DFT results

We ran ωB97M-V/SMD//B3LYP-D4 on the Si–Br bond-breaking reaction of Si(SiH3)3–Br, a cluster model for Si following halogen-based etching, with OH⁻(aq) (no added explicit water, 1 mol L⁻¹ etchant, direct reaction path bypassing any adduct) (remark: this method missed its lab check; no saddle was found, so a constrained structure stands in for it; with so few waters the separated reactants lie too high, so the etchant seems too reactive) and found that its Gibbs free energy of the transition state (Si–O formation, Si–Br cleavage) relative to the separated reactants at 25 °C is 19.0 kJ/mol.